As2S3(0001) (P63cm, no. 185) was studied in r2SCAN+rVV10 (remark: may be polar), where its surface energy equals 0.27 J/m2.
The (010) surface of lithium bismuth oxide (LiBi3O8) (Cmmm, no. 65) was studied in r2SCAN+rVV10, where its surface energy equals 0.67 J/m2.
intermetallic VTc2Ga(221) (Fm-3m, no. 225) was studied in r2SCAN+rVV10, where its surface energy equals 2.89 J/m2.
MoS2Se2W(100) (Pmma, no. 51) was studied in r2SCAN+rVV10, where its surface energy equals 0.19 J/m2.
Within r2SCAN meta-GGA, CeO48Sn16TcZr6(11-1) (C2/m, no. 12) is found to have a surface energy of 1.18 J/m2.
The (001) surface of Ti2NbAu2 (I4/mmm) was studied in r2SCAN+rVV10, where its surface energy equals 1.71 J/m2.
The (10-1) surface of Cs2Cu2MgI6 (P21/m) was studied in r2SCAN+rVV10, where its surface energy equals 0.16 J/m2.
Within r2SCAN+U+rVV10, the (001) surface of mcbirneyite (Cu3O8V2) is found to have a surface energy of 0.74 J/m2.